{"formula": "the reactant complex of the gas-phase protolysis ZnCl2 + H2O2 → Zn(OOH)Cl + HCl", "case": "singlet", "xc": "ωB97M-V//ωB97X-D3(BJ)", "remark": "not checked against measurements", "relative enthalpy at 298 K (vs. separated reactants) [kJ/mol]": -57.0}
{"formula": "the reaction Mo(C6H6)2* → Mo(C6H6)* + C6H6* on Mo(110) precovered with 4.6 H per nm²", "case": "1.75 nm² cell", "xc": "harmonic transition-state theory on r²SCAN+rVV10//rev-vdW-DF2", "remark": "the same calculation in rev-vdW-DF2 missed its lab check on clean surfaces' barriers; a lower path, on which other bonds change too, may exist; the path may rise further; any barrier to entering the layer is left out; only an estimate, as no saddle converged; may be too fast, as any rise to the separated fragments isn't counted", "base-10 logarithm of the reaction probability per incident gas molecule at 300 °C, if not blocked by the layer": 0.0}
{"formula": "wurtzite AlN with 25% Sc on the cation sublattice", "case": "(0001) film at -1% biaxial strain, one quasi-random Al36Sc12N48 cell, uniform polarization reversal through the layered hexagonal structure", "xc": "DFT-LDA", "Ps = ΔP/2 along the c axis [μC/cm2]": 123.3}
{"formula": "F-doped amorphous In-Zn-O (one F_O, In:Zn = 1:2)", "case": "at an O site originally bonded to Zn at 1.92 Å, Zn at 1.99 Å, Zn at 2.08 Å, In at 2.10 Å, Fermi level at the conduction band minimum, against ½F2 and ½O2", "xc": "r2SCAN meta-GGA", "remark": "a learned potential made the glass; not checked against measurements; one site in one model; in a larger cell the conduction band may take its electrons", "energy of formation for charge state -1 [eV]": 1.05}